| Compound | Symmetry | Case | Method | Remark | Result |
|---|---|---|---|---|---|
| SnSi6Ge7 | R3m | +1% uniaxial strain along [0001] | PET-MAD-S 1.6 (machine-learned potential) | - | strain energy per atom 0.888 meV/atom; applied uniaxial stress (σ > 0 for tension) 1.297 GPa |
| SnPtS4 | P3m1 | - | r²SCAN+D3(BJ) | - | computed lowest direct band-gap energy E_dir 1.735 eV |
| ZnNi2O4 spinel | - | AFM, alternating (001) planes | PBEsol | - | electronic density of states near the Fermi level (within about 0.4 eV) 0.599 states/eV per atom; maximum atom-resolved spin moment 0.708 μ_B; relative energy E_rel (FM-initialized state taken as zero) 24.77 meV per Ni atom |
| V2RuFe | P4/mmm | - | MACE-MPA-0 (machine-learned potential) | - | heat of formation -0.20 eV atom⁻¹ |
| TiMn5Sn2 | Amm2 | (100)-plane biaxial strain: +3%, cell clamped out of plane | PBE | doubtful | computed electronic band gap 0.00 eV |
| Mg2HfSnO6 | P4/mmm | - | PBEsol | - | heat of formation -2.10 eV atom⁻¹ |
| TaNb2 | Fmmm | (001) in-plane biaxial strain of -1.6% | PET-MAD-S 1.6 (machine-learned potential) | - | V/N 18.1 A^3/atom |
| Ga6Se7 | P21/m | - | PBEsol | - | V/N 21.1 A^3/atom |
| Fe3Co2Pd2 | R3m | - | LDA | - | cell parameter a 2.576 angstrom; length of lattice vector c 42.86 angstrom; ρ_calc 10.08 g/cm³; average nearest-neighbor distance ⟨d_NN⟩ 2.454 angstrom; shortest bond length from Fe to its first coordination sphere 2.376 angstrom; longest Fe bond length in the first coordination shell 2.620 angstrom |
| SnSi6C7 | R3m | under an applied pressure of 8 GPa | PBE | - | cell parameter a 3.125 angstrom; length of lattice vector c 53.95 angstrom; ρ_calc 4.054 g/cm³; average nearest-neighbor distance ⟨d_NN⟩ 1.883 angstrom; shortest bond length from Sn to its first coordination sphere 2.036 angstrom; longest Sn bond length in the first coordination shell 2.178 angstrom |
| NbMoCu6 | P-6m2 | - | WC | - | computed electronic band gap 0.00 eV |
| Al2PCl | P-6m2 | - | rev-vdW-DF2 | - | V/N 26.4 A^3/atom |
| BaSrHf2O6 | P4/mmm | - | PBE | - | CBM effective mass 0.49 m0 |
| SnCO4 | P21 | - | PBE+D3 | - | CBM effective mass 0.46 m0 |
| D022 titanium trialuminide | I4/mmm | (001) in-plane biaxial strain of -1.5% | MACE-MPA-0 (machine-learned potential) | - | strain energy per atom 6.581 meV/atom; half-trace of the in-plane stress tensor (compression negative) -4.703 GPa |
| K4OI2 | I4/mmm | - | revPBE+D3(BJ) | - | computed lowest direct band-gap energy E_dir 1.448 eV |